Computed values

According to r2SCAN, YCaON in P4/mmm, #123 has an average energy of the polar longitudinal-optic modes of 68 meV.

At the r2SCAN level, In2NiCa in Cmcm, #63 shows a room-temperature resistivity of 15.0 uOhm cm.

At the r2SCAN+SOC level, ZnInAsTe in R3m (remark: The undoped crystal's own electrons and holes change the coefficient by 10 μV/K or more up to 10¹⁸ per cm³ at 600 K and up to 10¹⁹ at 900 K, and the second set's often at heavier doping and lower temperature too. Those values hang on the gap, and on giving electrons and holes the same relaxation time. r2SCAN usually makes a gap too narrow. HSE06 gives these bands a gap of 0.81 eV) shows a thermopower S (undoped, a direction, 300 K) of -668 uV/K, a thermopower S (undoped, a direction, 600 K) of -330 uV/K, a thermopower S (undoped, a direction, 900 K) of -220 uV/K, a Seebeck coefficient along c at zero doping and T = 300 K of -611 uV/K, a Seebeck coefficient along c at zero doping and T = 600 K of -276 uV/K and a Seebeck coefficient along c at zero doping and T = 900 K of -162 uV/K.

At the r2SCAN+SOC level, holes in defect chalcopyrite HgGa2Se4 in I-4 shows a highest power factor normalised by the relaxation time at 300 K with a Seebeck coefficient of magnitude no less than 100 microvolts per K of 8.6 ×10¹⁰ W/(m K² s).